Calculated properties

formula	system	functional	result
Ce-doped polar orthorhombic Hf0.5Zr0.5O2 (Pca2₁) with Ce on 6.25% of cation sites	(111)-oriented film at +2% biaxial strain, single Hf15Zr15Ce2O64 special quasirandom structure	r²SCAN+rVV10	effective coordination number of Ce 6.6; mean bond length of Ce 2.274 Å; effective coordination number of Hf 6.7; mean bond length of Hf 2.146 Å; effective coordination number of Zr 6.6; mean bond length of Zr 2.155 Å
polar orthorhombic (Pca21) ZrO2 with Ce on 6.25% of the cation sites	(111) film at -2% biaxial strain, one quasi-random Zr30Ce2O64 cell	r²SCAN+rVV10	effective coordination number of Ce 6.8; mean bond length of Ce 2.255 Å; effective coordination number of Zr 6.8; mean bond length of Zr 2.135 Å; effective coordination number of O 3.4; mean bond length of O 2.139 Å
polar orthorhombic (Pca21) HfO2 with Ce on 6.25% of the cation sites	(111) film at +3% biaxial strain, one quasi-random Hf30Ce2O64 cell	r²SCAN+rVV10	effective coordination number of Ce 6.6; mean bond length of Ce 2.274 Å; effective coordination number of Hf 6.5; mean bond length of Hf 2.143 Å; effective coordination number of O 3.3; mean bond length of O 2.150 Å